* Co2RhIr in P4mm: r²SCAN density of states at the Fermi energy including spin-orbit interaction 1.11 per eV per atom, E_coh with spin-orbit coupling 5.18 eV atom⁻¹
* monoclinic LaCu2Sn2 in P21/m, No. 11: r²SCAN density of states at the Fermi energy including spin-orbit interaction 0.36 per eV per atom
* hexagonal Ca2Au3Bi in P6/mmm, No. 191: r²SCAN density of states at the Fermi energy including spin-orbit interaction 0.50 per eV per atom
* rhombohedral LaNi2Pt in R-3m, No. 166: r²SCAN density of states at the Fermi energy including spin-orbit interaction 0.74 per eV per atom, E_coh with spin-orbit coupling 5.06 eV atom⁻¹